Calculated properties

HISS predicts that O vacancy with added H near the amorphous La₂O₃/amorphous SiO₂ interface (6.1 Å into the amorphous La2O3 from interface 1) (remark: one site in one model; the passivant doesn't stay bonded at the defect; includes a wider rearrangement of the stack; its depth differs with its charge; the same calculation in HSE06 missed its lab check) has an Et − Ev (+3/+1), a-La₂O₃ of 3.42 eV.